Simulation summary

Cs2CdH4 (Pnma) was studied in r2SCAN meta-GGA, where its energy above the ground-state hull equals 0.0 meV/atom, its E_coh equals 1.94 eV atom⁻¹ and its mass per unit volume equals 3.86 g/cm3. Within r2SCAN meta-GGA, Tl2Au4S3 (Pmmn) is found to have a formation enthalpy of -0.3 eV atom⁻¹. Mg3Ni2 (R-3) was studied in r2SCAN meta-GGA, where its modulus of elasticity in shear equals 29.0 GPa, its Young's modulus E equals 76.1 GPa, its Poisson's coefficient ν equals 0.31, its mass per unit volume equals 3.93 g/cm3, its B equals 67.7 GPa and its elastic anisotropy (universal index) equals 0.53. Within r2SCAN+rVV10, BaSrPd (C2/m) is found to have a calculated band gap Eg of 0.0 eV.